First-principles data

pristine Ru(0001), surface Ru atom (bonded to H and 9 Ru; level with the adsorbate-free surface's top heavy atom; one of 2 alike) beside reacted SiH(NMe2)3 (split into C6H18N3Si (on Ru) and H (on Ru)), surface coverage 0.99 nm⁻²
functional: RPBE ΔSCF on r2SCAN+rVV10 geometries
remark: its lab check passed, but had no case like this; other products may be lower
Ru 3d5/2 core-level binding energy relative to E$_F$ (calibrated against one experimental peak): 279.62 eV
Ru 3d5/2 BE shift from the substrate signal: -0.38 eV

bare RuAl(110), surface Ru atom (bonded to 6 Al and 4 Ru, and to Cl of the adsorbate; 0.1 Å above the adsorbate-free surface's top heavy atom; one of 2 alike) beside reacted AlCl3 (split into AlCl2 (on Ru) and Cl (on Al and Ru)), coverage 1.00 per nm²
functional: RPBE ΔSCF on r2SCAN+rVV10 geometries
remark: its lab check passed, but had no case like this; its calibration, in a metal, may not carry over; other products may be lower
Ru 3d5/2 core-level binding energy relative to E$_F$ (calibrated against one experimental peak): 278.66 eV